the gas-phase ligand exchange NbCp(CO)4 + AlH3 → NbH(CO)4 + AlH2Cp / ωB97M-V//ωB97X-D3(BJ) (remark: not checked against measurements) / 298 K enthalpy of the transition structure for elementary step 1 of 2 on the singlet PES relative to infinitely separated reactants 61.1 kJ mol⁻¹
vapor-phase ligand metathesis of RhCl3 with BBr3 giving RhBrCl2 and BBr2Cl / r2SCAN-D4//ωB97X-D3(BJ) (remark: not checked against measurements; a ground state's spin is unsure; a lower saddle may exist) / 298 K enthalpy of the transition structure for elementary step 2 of 2 on the singlet PES relative to infinitely separated reactants -82.6 kJ mol⁻¹
gas-phase ligand transfer Ta(N(CH3)2)5 + SiH2Cl2 -> TaH(N(CH3)2)4 + SiHCl2N(CH3)2 / r2SCAN-D4//ωB97X-D3(BJ) (remark: not checked against measurements) / 298 K enthalpy of the transition structure for elementary step 2 of 2 on the singlet PES relative to infinitely separated reactants 12.5 kJ mol⁻¹
gas-phase ligand exchange Pt(CH3)2(cod) + SiH(CH3)3 → PtH(CH3)(cod) + Si(CH3)4, cod: 1,5-cyclooctadiene / ωB97M-V//ωB97X-D3(BJ) (remark: not checked against measurements; part of the path wasn't followed, so the barrier may be higher) / 298 K enthalpy of the transition structure for elementary step 1 of 2 on the singlet PES relative to infinitely separated reactants 61.8 kJ mol⁻¹
gas-phase ligand exchange Ni(acac)2 + Al(CH3)2Cl → Ni(acac)Cl + Al(acac)(CH3)2, acac: acetylacetonate / PBE0-D3(BJ)//ωB97X-D3(BJ) (remark: not checked against measurements; a ground state's spin is unsure) / enthalpy of the transition state at 298 K relative to the separated reactants for step 2 of 2 on the triplet pathway -80.7 kJ mol⁻¹